Simulation summary

formula & space group & theory & result \\
\hline
orthorhombic Sr$_4$CoHfO$_8$ & Cmmm & r2SCAN+U shifted to the HSE06 gap & n (E ∥ a, λ = 589 nm) 2.19; index of refraction along b at a wavelength of 589 nm 2.28; refractive index for 589 nm light polarised parallel to the c-axis 2.18 \\
C$_4$H$_2$N$_2$O$_4$ & No. 19 & r2SCAN+rVV10 shifted to the HSE06 gap & n (E ∥ a, λ = 589 nm) 1.90; index of refraction along b at a wavelength of 589 nm 1.89; refractive index for 589 nm light polarised parallel to the c-axis 1.65 \\
HgRb$_2$O & No. 8 & r2SCAN+rVV10 shifted to the HSE06 gap & index of refraction along b at a wavelength of 589 nm 1.62; index of refraction at 28° to the a-axis for a wavelength of 589 nm 2.30; RI at 589 nm (43° from the c axis) 2.73 \\
CsRbSeS & P3m1 & r2SCAN+rVV10 shifted to the HSE06 gap & real part of the refractive index at 589 nm with the electric field perpendicular to c 1.83; refractive index for 589 nm light polarised parallel to the c-axis 2.11 \\
Mn$_3$Na$_2$Cl$_8$ & No. 12 & r2SCAN+U shifted to the HSE06 gap & refractive index n at 589 nm for polarisation normal to (100) 1.72; refractive index for 589 nm light polarised parallel to the c-axis 1.73; index of refraction along b at a wavelength of 589 nm 1.73 \\
LiTlI$_4$O$_{12}$ & No. 2 & r2SCAN+rVV10 shifted to the HSE06 gap & index of refraction at 25° to the a-axis for a wavelength of 589 nm 2.03; RI at 589 nm (26° from the c axis) 2.11; index of refraction along b at a wavelength of 589 nm 2.23 \\
Mn$_2$O$_5$P & No. 15 & r2SCAN+U shifted to the HSE06 gap & index of refraction at 14° to the a-axis for a wavelength of 589 nm 1.91; index of refraction along b at a wavelength of 589 nm 2.38; RI at 589 nm (17° from the c axis) 3.25 \\
TiCuNaSe$_3$ & No. 11 & r2SCAN shifted to the HSE06 gap & index of refraction along b at a wavelength of 589 nm 3.30; index of refraction at 4° to the a-axis for a wavelength of 589 nm 3.03; RI at 589 nm (close to the ab-plane normal) 3.64 \\
CaMg2AsP & P3m1 & r2SCAN shifted to the HSE06 gap & real part of the refractive index at 589 nm with the electric field perpendicular to c 3.03; refractive index for 589 nm light polarised parallel to the c-axis 3.13 \\
Mn$_2$CoO$_6$ & No. 162 & r2SCAN+U+rVV10 shifted to the HSE06 gap & real part of the refractive index at 589 nm with the electric field perpendicular to c 3.05; refractive index for 589 nm light polarised parallel to the c-axis 2.38 \\
UDyCa$_2$O$_6$ & No. 146 & r2SCAN+U shifted to the HSE06 gap & real part of the refractive index at 589 nm with the electric field perpendicular to c 1.97; refractive index for 589 nm light polarised parallel to the c-axis 1.95 \\
InCSO$_3$F$_3$ & No. 2 & r2SCAN+rVV10 shifted to the HSE06 gap & RI at 589 nm (close to the ab-plane normal) 1.69; refractive index for 589 nm light polarised at an angle of 14° to the b-axis 1.70; index of refraction at 23° to the a-axis for a wavelength of 589 nm 1.73 \\
NbTlKCl$_6$ & No. 163 & r2SCAN+rVV10 shifted to the HSE06 gap & real part of the refractive index at 589 nm with the electric field perpendicular to c 1.74; refractive index for 589 nm light polarised parallel to the c-axis 1.80 \\
HfIn$_2$MnO$_6$ & No. 146 & r2SCAN+U shifted to the HSE06 gap & real part of the refractive index at 589 nm with the electric field perpendicular to c 2.09; refractive index for 589 nm light polarised parallel to the c-axis 2.02 \\
K3PtH5 & P4/mbm & r2SCAN shifted to the HSE06 gap & real part of the refractive index at 589 nm with the electric field perpendicular to c 1.83; refractive index for 589 nm light polarised parallel to the c-axis 1.84 \\
U$_3$InO$_{10}$ & No. 2 & r2SCAN+U shifted to the HSE06 gap & index of refraction at 48° to the a-axis for a wavelength of 589 nm 2.09; refractive index for 589 nm light polarised at an angle of 42° to the b-axis 2.12; RI at 589 nm (31° from the c axis) 2.19 \\